compound	space group	case	theory	remark	result
cation-ordered rock salt lithium orthoniobate	-	antisite niobium on the lithium sublattice (NbLi)	DD-RSH-CAM	-	ZPL position for hole capture by a center of charge +3 4.04 eV; reorganisation energy λ for hole capture by a centre of charge +3 1.38 eV; mean phonon energy Eph for capture of a hole by the +3 charge state 77 meV; HR factor S, lower limit (h⁺ capture, charge state +3) 17.8; classical barrier for nonradiative hole capture in charge state +3 1.28 eV; peak emission energy Eem for hole capture at charge +3 (if radiative) 2.66 eV
Sr₆TiO₈	Fm3̄m	oxygen self-interstitial (Oᵢ)	r2SCAN with HSE06 band edges	-	ZPL position for hole capture by a center of charge -1 2.55 eV; reorganisation energy λ for hole capture by a centre of charge -1 2.45 eV
Cd₂ZnSe₃	Imm2	selenium self-interstitial (Seᵢ)	r2SCAN+rVV10 with HSE06 band edges	-	zero-phonon transition energy for electron capture by the q = +1 defect 1.46 eV; Franck–Condon relaxation energy on electron trapping by the +1 charge state 0.48 eV; Eem (radiative e⁻ capture, initial charge +1) 0.98 eV; FWHM at 300 K of the luminescence from electron capture by a centre of charge +1 0.37 eV
copper germanium sulfide (Cu₂GeS₃)	Imm2	germanium self-interstitial (Geᵢ)	r2SCAN with HSE06 band edges	further charges may be stable	zero-phonon transition energy for electron capture by the q = +2 defect 0.39 eV; Franck–Condon relaxation energy on electron trapping by the +2 charge state 0.21 eV; mean phonon energy ħω for electron capture at q = +2 24 meV; lower-bound estimate of the Huang–Rhys parameter S for electron trapping in charge state +2 8.7; classical CC-diagram barrier to nonradiative electron trapping by a defect of charge +2 0.04 eV
AgZn₃GaS₅	P1	nitrogen-for-sulfur substitution (NS), crystallographic site 1a located at 0.14, 0.52, 0.61	r2SCAN with HSE06 band edges	further charges may be stable	zero-phonon transition energy for electron capture by the q = 0 defect 2.48 eV; Franck–Condon relaxation energy on electron trapping by the 0 charge state 0.23 eV; mean phonon energy ħω for electron capture at q = 0 32 meV; lower-bound estimate of the Huang–Rhys parameter S for electron trapping in charge state 0 7.1; classical CC-diagram barrier to nonradiative electron trapping by a defect of charge 0 5.63 eV; Eem (radiative e⁻ capture, initial charge 0) 2.25 eV
Ba₅SnTe₆	C2/m	fluorine-for-tellurium substitution (FTe), 8j site at (0.24, 0.34, 0.74)	r2SCAN+rVV10 with HSE06 band edges	-	ZPL position for hole capture by a center of charge 0 1.95 eV; reorganisation energy λ for hole capture by a centre of charge 0 0.86 eV; mean phonon energy Eph for capture of a hole by the 0 charge state 10 meV; HR factor S, lower limit (h⁺ capture, charge state 0) 86.1; classical barrier for nonradiative hole capture in charge state 0 0.35 eV; peak emission energy Eem for hole capture at charge 0 (if radiative) 1.09 eV
orthorhombic lead zirconate	-	nitrogen-for-oxygen substitution (NO), 4f position, fractional coordinates 0, 0.5, 0.27	r2SCAN with HSE06 band edges	-	zero-phonon transition energy for electron capture by the q = 0 defect 2.91 eV; Franck–Condon relaxation energy on electron trapping by the 0 charge state 0.85 eV; mean phonon energy ħω for electron capture at q = 0 45 meV; lower-bound estimate of the Huang–Rhys parameter S for electron trapping in charge state 0 19.1; classical CC-diagram barrier to nonradiative electron trapping by a defect of charge 0 1.24 eV; Eem (radiative e⁻ capture, initial charge 0) 2.06 eV
Sr₃Ga₂P₄	C2/c	neodymium-for-strontium substitution (NdSr), 4e (0, 0.1, 0.25)	r2SCAN with HSE06 band edges	-	ZPL position for hole capture by a center of charge 0 1.49 eV; reorganisation energy λ for hole capture by a centre of charge 0 0.14 eV; peak emission energy Eem for hole capture at charge 0 (if radiative) 1.35 eV; 300 K emission peak width (FWHM) for capture of a VBM hole by the 0 charge state 0.20 eV
Hf2N2S	Immm	N on S's site	r2SCAN with HSE06 band edges	-	zero-phonon transition energy for electron capture by the q = 0 defect 2.84 eV; Franck–Condon relaxation energy on electron trapping by the 0 charge state 0.71 eV; mean phonon energy ħω for electron capture at q = 0 37 meV; lower-bound estimate of the Huang–Rhys parameter S for electron trapping in charge state 0 19.1; classical CC-diagram barrier to nonradiative electron trapping by a defect of charge 0 1.60 eV; Eem (radiative e⁻ capture, initial charge 0) 2.13 eV
Ba₂GaNbO₆	Fm3̄m	vanadium-for-niobium substitution	r2SCAN with HSE06 band edges	-	ZPL position for hole capture by a center of charge -1 2.91 eV; reorganisation energy λ for hole capture by a centre of charge -1 0.82 eV; mean phonon energy Eph for capture of a hole by the -1 charge state 71 meV; HR factor S, lower limit (h⁺ capture, charge state -1) 11.5; classical barrier for nonradiative hole capture in charge state -1 1.33 eV; peak emission energy Eem for hole capture at charge -1 (if radiative) 2.09 eV
Ca₅Al₂P₆	Pbam	vacant phosphorus site (VP), Wyckoff site 4h, x = 0.01, y = 0.41, z = 0.5	r2SCAN with HSE06 band edges	further charges may be stable	ZPL position for hole capture by a center of charge 0 0.66 eV; reorganisation energy λ for hole capture by a centre of charge 0 0.46 eV
wurtzite ZnO	P63mc	Ir on Zn's site	r2SCAN with HSE06 band edges	further charges may be stable	zero-phonon transition energy for electron capture by the q = +3 defect 1.83 eV; Franck–Condon relaxation energy on electron trapping by the +3 charge state 0.91 eV; mean phonon energy ħω for electron capture at q = +3 66 meV; lower-bound estimate of the Huang–Rhys parameter S for electron trapping in charge state +3 13.8; classical CC-diagram barrier to nonradiative electron trapping by a defect of charge +3 0.23 eV; Eem (radiative e⁻ capture, initial charge +3) 0.92 eV
bridgmanite (magnesium metasilicate)	-	antisite silicon on the magnesium sublattice (SiMg)	r2SCAN with HSE06 band edges	further charges may be stable	ZPL position for hole capture by a center of charge +1 4.88 eV; reorganisation energy λ for hole capture by a centre of charge +1 1.81 eV; mean phonon energy Eph for capture of a hole by the +1 charge state 74 meV; HR factor S, lower limit (h⁺ capture, charge state +1) 24.4; classical barrier for nonradiative hole capture in charge state +1 1.31 eV; peak emission energy Eem for hole capture at charge +1 (if radiative) 3.07 eV
Bi3ScO6	R-3	N on O's site, site 18f at 0.02 0.17 0.88	r2SCAN with HSE06 band edges	further charges may be stable	zero-phonon transition energy for electron capture by the q = 0 defect 2.46 eV; Franck–Condon relaxation energy on electron trapping by the 0 charge state 0.83 eV; mean phonon energy ħω for electron capture at q = 0 52 meV; lower-bound estimate of the Huang–Rhys parameter S for electron trapping in charge state 0 16.1; classical CC-diagram barrier to nonradiative electron trapping by a defect of charge 0 0.80 eV; Eem (radiative e⁻ capture, initial charge 0) 1.63 eV
C₁₈H₁₈Br₂N₂	P2₁/c	oxygen-for-nitrogen substitution (ON)	r2SCAN+rVV10 with HSE06 band edges	-	zero-phonon transition energy for electron capture by the q = +1 defect 2.64 eV; Franck–Condon relaxation energy on electron trapping by the +1 charge state 0.30 eV; mean phonon energy ħω for electron capture at q = +1 125 meV; classical CC-diagram barrier to nonradiative electron trapping by a defect of charge +1 4.57 eV; Eem (radiative e⁻ capture, initial charge +1) 2.34 eV; FWHM at 300 K of the luminescence from electron capture by a centre of charge +1 0.46 eV
LiSi₂N₃	Cmc2₁	vacant silicon site (VSi)	r2SCAN with HSE06 band edges	-	zero-phonon transition energy for electron capture by the q = -3 defect 2.43 eV; Franck–Condon relaxation energy on electron trapping by the -3 charge state 0.81 eV; mean phonon energy ħω for electron capture at q = -3 92 meV; lower-bound estimate of the Huang–Rhys parameter S for electron trapping in charge state -3 8.8; classical CC-diagram barrier to nonradiative electron trapping by a defect of charge -3 0.81 eV; Eem (radiative e⁻ capture, initial charge -3) 1.62 eV